Calculated properties

Zr4IrPt7Ag4 in C2 (far pair) was studied in GGA-PBEsol, where its density of states within about 0.4 eV of the Fermi level equals 0.376 states/eV per atom.
The (110) surface of CuAl5 in Pmmm (4.5 Å film) was studied in HSE, where its theoretical band gap equals 0.00 eV.
Within r²SCAN, Sc₃AsTe in P2₁/m, monoclinic is found to have a lattice constant a of 6.511 Å, a lattice constant b of 3.975 Å and a lattice constant c of 8.799 Å.
MgSeO₄ (100) in I4̄, tetragonal (8.1 Å film) was studied in HSE, where its theoretical band gap equals 5.88 eV.
Within AM05, the (110) surface of Ni4ZnAl3 in P4/mmm (6.1 Å film) is found to have a density of states within about 0.2 eV of the Fermi level of 0.467 states/eV per atom.
GaAgSc in P31m, trigonal was studied in GGA-PBEsol, where its density of states within about 0.4 eV of the Fermi level equals 0.504 states/eV per atom.
A neutral v_Te center in Y₂PTe in R3̄m, rhombohedral (28-atom cell) was studied in GGA-PBEsol, where its density of states within about 0.4 eV of the Fermi level equals 0.408 states/eV per atom.
Within vdW-DF-cx, CdTe (101) in P4₂/mnm, tetragonal (11.9 Å film) (remark: doubtful: it includes the strain energy of another functional's geometry) is found to have a surface energy of 0.33 J/m2.
Within LDA, Cs₂GeF₂Cl₄ (100) in I4/mmm, tetragonal (10.5 Å film) is found to have an electron affinity of 3.77 eV.
Within DD-RSH-CAM, a Cl_O center in zincblende BeO (1 in 27) (remark: doubtful) is found to have a net spin moment of the cell of 0.000 μB and a largest spin moment on one atom of 0.000 μB.
Within GGA-PBEsol, CaLiAs (001) in Pnma, orthorhombic (7.8 Å film) is found to have an electron affinity of 1.94 eV.
A two-dimensional structure of ordered In₀.₅Ga₀.₅Te in P3̄m1, trigonal (3 layers) was studied in HSE06+D3 (remark: doubtful), where its ionization energy equals 5.32 eV.
A Bi_Sn center in Sn₂MnBa₃O₉ in P3̄m1, trigonal (1 in 4) was studied in GGA-PBEsol, where its substitution energy equals 2.40 eV.
Within GGA-PBEsol, a Hf_Mo center in MoTiNb₂C₄ in I4̄m2, tetragonal (1 in 4) is found to have a density of states within about 0.4 eV of the Fermi level of 0.378 states/eV per atom.
AgAuZr₂ in P4mm, tetragonal was studied in r²SCAN, where its lattice constant a equals 3.511 Å and its lattice constant c equals 6.468 Å.
ScNaK₂F₆ (100) in I4/m, tetragonal (11.9 Å film) was studied in PET-OMat-S (machine-learned potential), where its surface energy equals 0.53 J/m2.